Computed values

At the HISS level, an O vacancy near the nitrided SiO2/Si(001) interface (4.0 Å deep in the a-SiO2 layer measured from interface 1, bonded to 2 Si) (remark: one site in one model; one charge is only metastable; the same calculation in HSE06 missed its lab check) shows a thermodynamic charge-state transition energy (+2/0) from the top of the silicon valence band of -0.60 eV and a thermodynamic charge-state transition energy (+1/0) from the top of the silicon valence band of -1.55 eV.
At the DFT-r2SCAN level, interstitial Si near the interface of HfO2/SiO2 on Si(001) (2.6 Å into the amorphous SiO2 from interface 1, the upper (001) face of Si against SiO2, bonded to 2 O at charge +2, bonded to 1 O + 2 Si at charge -2) (remark: one site in one model; one charge is only metastable; its depth differs with its charge; the same calculation in HSE06 missed its lab check) shows a thermodynamic charge-state transition energy (+2/+1) from the top of the silicon valence band of -0.47 eV.
At the DFT-HSE06 level, a vacancy on the Si site near the interface of the Hf0.5Zr0.5O2/SiO2 layers on Si(001) (1.7 Å inside the Si from Si/SiO2 interface 1 (top (001) face of Si), site with 4 bonds to Si) (remark: one site in one model; one charge is only metastable; a nearby site is lower; a lower state of another sort isn't counted; includes a wider rearrangement of the stack; not converged with the cell's size; this method missed its lab check) shows a thermodynamic charge-state transition energy (-1/-2) from the top of the silicon valence band of 1.14 eV, a (-1/-2) charge transition level below the CBM of Si of -0.02 eV, an E_t − E_v (-1/-2), a-SiO2 of 5.11 eV, a trap depth below the conduction band of amorphous SiO2, -1/-2 transition of 2.36 eV, an E_t − E_v (-1/-2), a-Hf0.5Zr0.5O2 of 4.25 eV and a trap depth below the conduction band of amorphous Hf0.5Zr0.5O2, -1/-2 transition of 1.06 eV.
According to DFT-HSE06, interstitial C near the Si4O5N2/Si(001) interface (0.7 Å into the Si from interface 2, bonded to 1 H + 3 Si at charge +2, bonded to 3 Si at charge -2) (remark: one site in one model; one charge is only metastable; includes a wider rearrangement of the stack; its rebonding leaves an atom further out short of a bond; not converged with the cell's size; this method missed its lab check) has a thermodynamic charge-state transition energy (-1/-2) from the top of the silicon valence band of 1.48 eV, a (-1/-2) charge transition level below the CBM of Si of -0.36 eV, an E_t − E_v (-1/-2), a-Si4O5N2 of 3.69 eV and a trap depth below the conduction band of amorphous Si4O5N2, -1/-2 transition of 2.31 eV.
At the TASK level, interstitial H near the interface of Si3N4 on Si(111) (3.1 Å into the amorphous Si3N4 from interface 2, bonded to 2 Si at charge +1, bonded to 1 Si at charge -1) (remark: one site in one model; one charge is only metastable; includes a wider rearrangement of the stack; the H stays a proton, with its electrons on the stack's own atoms; not converged with the cell's size; the same calculation in HSE06 missed its lab check) shows a thermodynamic charge-state transition energy (+1/0) from the top of the silicon valence band of 1.59 eV.